| Compound | Space group | System | Theory | Result |
|---|---|---|---|---|
| face-centered cubic titanium | - | (110) facet, film 4.3 angstroms in thickness | GGA-PBE | average DOS within approximately ±0.2 eV of the Fermi level 1.377 states/eV per atom |
| CoWP | Pnma, #62 | (001) facet, film 13.4 angstroms in thickness | GGA-PBE | average DOS within approximately ±0.2 eV of the Fermi level 0.671 states/eV per atom |
| CaGaAl2As | P3m1 | - | LDA | average DOS within approximately ±0.2 eV of the Fermi level 0.231 states/eV per atom |
| AgSe | F-43m, #216 | (110) facet, film 6.2 angstroms in thickness | GGA-PBE | average DOS within approximately ±0.2 eV of the Fermi level 1.355 states/eV per atom |
| PdGe (palladium monogermanide) | - | (001)-oriented slab, ≈10-Å-thick layer | GGA-PBE | average DOS within approximately ±0.2 eV of the Fermi level 0.519 states/eV per atom |
| ordered W0.5Mo0.5N | Imm2, #44 | (100) facet, film 4.3 angstroms in thickness | LDA | average DOS within approximately ±0.2 eV of the Fermi level 0.681 states/eV per atom |
| D022 zirconium trialuminide | - | (100) facet, film 5.9 angstroms in thickness | GGA-PBEsol | average DOS within approximately ±0.2 eV of the Fermi level 0.694 states/eV per atom |
| CoPtCu5 | Cm, #8 | (010) facet, film 3.9 angstroms in thickness | GGA-PBEsol | average DOS within approximately ±0.2 eV of the Fermi level 0.759 states/eV per atom; degree of spin polarisation around E_F -43.56 %; highest spin moment of any atom 1.837 μ_B |